alpha-N$_4$Si$_3$, platinum incorporated on the silicon sublattice, Wyckoff position 6c, coordinated by 4 N at an average distance of 1.74 Å
functional: r2SCAN
remark: the spin is unsure
on-site magnetic moment of Pt in the +1 charge state, integrated over the PAW sphere: 0.39 Bohr magnetons
on-site magnetic moment of Pt in the -1 charge state, integrated over the PAW sphere: 0.48 Bohr magnetons
on-site magnetic moment of Pt in the -3 charge state, integrated over the PAW sphere: 0.50 Bohr magnetons

quartz (O$_2$Si) in P3$_2$21, #154, platinum incorporated on the silicon sublattice
functional: r2SCAN
remark: the spin is unsure
on-site magnetic moment of Pt in the -1 charge state, integrated over the PAW sphere: 0.58 Bohr magnetons